Calculated properties

Formula & Space group & System & Theory & Remark & Result \\
\hline
intermetallic Zr3Ga2 (110) & P4/mbm, no. 127 & Ga termination above Zr2Ga2 & r2SCAN & - & work function 4.6 eV \\
MgCd4Te5 (magnesium cadmium telluride) & I-4m2, no. 119 & (100) slab, MgCd4Te5 termination above MgCd4Te5 & r2SCAN+rVV10 & - & change in distance of the outermost Te atoms from the slab midplane on relaxation 0.22 angstrom; change in distance of the outermost Cd atoms from the slab midplane on relaxation -0.60 angstrom; change in distance of the outermost Mg atoms from the slab midplane on relaxation -0.54 angstrom \\
rocksalt LaBi (111) & - & half a plane of La termination above Bi & r2SCAN+rVV10 & - & change in distance of the outermost La atoms from the slab midplane on relaxation -0.44 angstrom \\
titanite-type CaGe2O5 & C2/c & O vacancy, site 4e at 0 0.07 0.25 & r2SCAN with HSE06 band edges & further charges may be stable & ε(+2/0) − E_v 2.90 eV; E_c − ε(+2/0) 1.73 eV; ε(0/-2) − E_v 4.13 eV; E_c − ε(0/-2) 0.49 eV \\
RhAl0.733Zn0.267 & Pm-3m, no. 221 & randomly mixed alloy & r2SCAN & - & mean nearest-neighbour Rh–Al distance 2.57 angstrom; mean nearest-neighbour Rh–Zn distance 2.59 angstrom \\
stannite-type Cu2HgSiTe4 & - & - & r2SCAN+rVV10 with HSE06 band edges & - & Fermi-level limit for hole doping measured upward from the top of the valence band -0.08 eV; n-type doping limit below the CBM 0.39 eV \\
BaCu2SnS4 (barium copper tin sulfide) & P3_121, no. 152 & iron substitutional on tin, at the chemical potential limit most favorable to the defect & r2SCAN with HSE06 band edges & further charges may be stable & E_f(q = -1, E_F = E_VBM) 1.08 eV; E_f(q = -2, E_F = E_VBM) 2.98 eV; E_f(q = -3, E_F = E_VBM) 4.57 eV; E_f(q = -4, E_F = E_VBM) 6.88 eV \\
BeGeN2 & Pna21 & Cr on Ge's site & r2SCAN with HSE06 band edges & - & luminescence band width at 300 K for capture of a hole by the defect with charge -1 0.61 eV \\
LaYPd2As2 (lanthanum yttrium palladium arsenide) & P-3m1, no. 164 & (10-10) slab, PdAs termination above LaY & r2SCAN & - & scalar surface stress ½ Tr f (positive if tensile) 1.1 N/m \\
Cu2GaF6 (copper gallium fluoride) & Pnnm, no. 58 & (001) slab, Cu termination above 2 F & r2SCAN & - & surface energy γ 0.5 J m⁻² \\
C18H18Br2N2 & P21/c & self-trapped electron & r2SCAN+rVV10 & - & trapping energy E_trap 0.07 eV; energy level below the conduction band minimum 0.27 eV; distortion energy E_dist 0.20 eV \\
MgS2O7 & P-1, no. 2 & oxygen vacancy, 2i site at (0.22, 0.52, 0.86), under the growth conditions most favorable for the defect & r2SCAN with HSE06 band edges & From another starting structure this defect rearranged the whole cell, so a lower form exists, its energies are upper limits, and its levels may be wrong & formation energy with the Fermi level at midgap 1.03 eV \\
SrHfSi3O9 & P-6c2 & O vacancy, site 6k at 0.42 0.29 0.25, in the growth that favours it most & r2SCAN with HSE06 band edges & further charges may be stable & E_f(q = +2, E_F = E_VBM) -4.01 eV; E_f(q = +1, E_F = E_VBM) -0.96 eV; E_f(q = 0, E_F = E_VBM) 1.18 eV \\
Ba2InTaO6 (barium indium tantalum oxide) & Fm-3m, no. 225 & antisite indium on the tantalum sublattice & HSE06 & further charges may be stable & ε(0/-2) − E_v 0.79 eV; E_c − ε(0/-2) 5.09 eV \\
Sr6YAl(BO3)6 & R-3, no. 148 & nitrogen substitutional on oxygen, frac. coords [0.03, 0.87, 0.15], Wyckoff symbol 18f & r2SCAN with HSE06 band edges & - & ε(+1/0) − E_v 0.88 eV; donor ionization energy (+1/0) 5.94 eV; acceptor ionization energy (0/-1) 2.90 eV; E_c − ε(0/-1) 3.92 eV \\
Rb4Mg3H10 & Cmce & (010) surface, ending in RbH over Mg, from the bulk band edges & HSE06 & - & ionisation energy 4.1 eV \\